DFT results

Compound	Space group	Case	Theory	Remark	Electronic density of states near the Fermi level (within about 0.4 eV) [states/eV per atom]
Pd2SiGe	Pmc21	-	DFT (PBE)	-	0.268
ScSn3	P63/mmc	Lu substituting for Sc, 16.7% Lu	r2SCAN meta-GGA	-	0.543
C15 ZrV2	Fd-3m	neutral H interstitial, 24-atom cell	DFT (PBEsol)	doubtful	1.559
Pt3S3Se7Zr2	P3m1	-	r2SCAN+D3(BJ)	-	0.109
N4ScTi3	Cmmm	-	WC	-	0.369
BaGa5	P6/mmm	-	DFT (PBEsol)	doubtful	0.442
Pd	Fm-3m	neutral C interstitial, 27-atom cell	DFT (PBE)	doubtful	1.305
WMoN2	P3m1	neutral Mo vacancy (site 1 of 2), 32-atom cell	DFT (PBE)	-	0.426
TiSi	Cmmm	Bi substituting for Si, 1 in 16	DFT (PBEsol)	-	0.641
CGe7	P-43m	neutral Ge vacancy (next to 4 Ge), 32-atom simulation cell	DFT (PBEsol)	-	0.276
CHf3N2	C2/m	-	DFT (PBE)	-	0.249
Ni4GeSi	Pmn21	-	DFT (PBEsol)	-	0.438
ordered Zr0.25Ti0.75Si2	Cm	-	WC	-	0.278
AsNbPTa	Imm2	Si substitutional on P, 20% Si doping	r2SCAN+rVV10	-	0.263
MoS3Se5Ta3	-	2D sheet	DFT (PBE)	-	0.524
HfMoSe3Te	P3m1	-	SCAN	-	0.332